Computed values

At the harmonic transition-state theory on rev-vdW-DF2 level, the surface reaction Rh(CH2CHCHCH2)* + O* = Rh* + CH2CHCHCH2O* on the (211) facet of Rh (remark: this method missed its lab check on barriers; the saddle is only one stage's, and another may be higher; DFT didn't follow the whole path) shows a log10(k_f/s⁻¹) at 200 °C, per site at unit coverages of -7.3, a log10(k_f/s⁻¹) at 300 °C, per site at unit coverages of -3.8, a log10(k_f/s⁻¹) at 400 °C, per site at unit coverages of -1.4 and a base-10 logarithm of the per-site reverse rate constant in s⁻¹ at 300 °C and unit coverages of 3.4. According to harmonic transition-state theory on r2SCAN+rVV10//rev-vdW-DF2, the reaction Ru(cymene)(chd)* → Ru(chd)* + cymene* on Ru(0001) precovered with 0.6 cymene per nm² (1.59 nm² cell, chd: 1,3-cyclohexadiene, cymene: p-cymene) (remark: the same calculation in rev-vdW-DF2 missed its lab check on clean surfaces' barriers; the barrier may be too high, as the path starts above the reactants' lowest state; may be too fast, as any rise to the separated fragments isn't counted) has a log10 of the forward rate constant in s⁻¹ at 200 °C of 3.0, a log10 of the forward rate constant in s⁻¹ at 300 °C of 4.8 and a log10 of the forward rate constant in s⁻¹ at 400 °C of 6.0. At the harmonic transition-state theory on RPBE//rev-vdW-DF2 level, the conversion of adsorbed MoO(OH)Br2 and adsorbed hydrogen into adsorbed MoOBr2 and adsorbed H2O on Mo(110) (remark: only an estimate, as no saddle converged; further bonds break past the saddle) shows a log10(k_f/s⁻¹) at 200 °C, per site at unit coverages of -0.2, a log10(k_f/s⁻¹) at 300 °C, per site at unit coverages of 2.1, a log10(k_f/s⁻¹) at 400 °C, per site at unit coverages of 3.7 and a base-10 logarithm of the per-site reverse rate constant in s⁻¹ at 300 °C and unit coverages of 10.6. At the harmonic transition-state theory on optB88-vdW//rev-vdW-DF2 level, the reaction CH2CF2* → CHCF2* + H* on Ir(111) (remark: the same calculation in rev-vdW-DF2 missed its lab check on barriers) shows a log10 of the forward rate constant in s⁻¹ at 200 °C of 9.1, a log10 of the forward rate constant in s⁻¹ at 300 °C of 9.7, a log10 of the forward rate constant in s⁻¹ at 400 °C of 10.2, a base-10 logarithm of the per-site reverse rate constant in s⁻¹ at 300 °C and unit coverages of 8.3 and a base-10 logarithm of the reactive sticking coefficient at 300 °C of 0.0. According to harmonic transition-state theory on RPBE//rev-vdW-DF2, CH3CH2C_ad → CH3CHC_ad + H_ad on TiSi2(021) (C49 phase, Si termination, axes b > c > a) has a log10 of the forward rate constant in s⁻¹ at 200 °C of 0.6, a log10 of the forward rate constant in s⁻¹ at 300 °C of 2.7, a log10 of the forward rate constant in s⁻¹ at 400 °C of 4.1 and a base-10 logarithm of the per-site reverse rate constant in s⁻¹ at 300 °C and unit coverages of 5.6.